Compound & Symmetry & System & measured & Method & Remark & Result \\
\hline
LaNi3 & R-3m & +2% uniaxial strain along [1-100] & - & DFT (PBEsol) & - & total energy per atom referenced to zero strain 1.967 meV atom⁻¹; σ (uniaxial, tension positive) 2.178 GPa \\
BST50 & Pm & - & - & revTPSS & doubtful & hole conductivity effective mass (directional harmonic mean) 1.196 m0 \\
CaO$_{6}$SrTi$_{2}$ & Pmm2 & - & - & PBEsol0 & - & calculated bandgap energy 4.28 eV \\
ZrNb2N3 & Immm & -1.2% biaxial strain in the (100) plane & - & LDA (VWN) & - & D(E) averaged from about 0.2 eV below to about 0.2 eV above E$_{F}$ 0.390 states/eV per atom \\
Co$_{4}$TiW & F-43m & - & - & EAM (force field) & - & wavenumber of the lowest-lying optical phonon at the Brillouin zone centre (negative if imaginary) 62.13 cm^-1 \\
tungsten disulfide & P6$_{3}$/mmc & -1% biaxial strain in the (0001) plane & unstrained WS2 (P63/mmc): a = 3.158, c = 12.34 Å (single crystal, X-ray diffraction); unstrained WS2 (tungstenite, hexagonal, P63/mmc): density 7.5 g/cm³ (283 K) & PBE+D3(BJ) & - & a-axis length 3.123 Å; unit-cell edge length c 12.18 Å; mass per unit volume 8.006 g/cm^3; ⟨d$_{NN}$⟩ 2.401 Å; minimum first-shell distance around S 2.401 Å; maximum first-shell S–neighbour separation r$_{max}$ 2.401 Å \\
yttrium orthoaluminate & R32 & -1.2% uniaxial strain along [1-100] & - & DFT (PBEsol) & doubtful & hole conductivity effective mass (directional harmonic mean) 1.660 m0 \\
rhenium trioxide & P6$_{3}$22 & +1.5% biaxial strain in the (0001) plane & - & MACE-MPA-0 (machine-learned potential) & without LO-TO splitting & highest phonon wavenumber at q = 0 (without LO–TO splitting) 810 cm^-1 \\